{"formula": "orthorhombic TaWV2S8", "sg": "Pmm2", "xc": "rVV10", "enthalpy of formation [eV per atom]": -0.99}
{"formula": "rhombohedral BaHfAs2", "sg": "R-3m", "xc": "rev-vdW-DF2", "enthalpy of formation [eV per atom]": -1.11}
{"formula": "ZrNb2Pt", "sg": "P42/mmc", "xc": "MS1", "remark": "doubtful: it includes the strain energy of another functional's geometry", "enthalpy of formation [eV per atom]": -0.53}
{"formula": "Ag3SeF", "sg": "R3", "xc": "DFT (PBEsol)", "enthalpy of formation [eV per atom]": -0.38}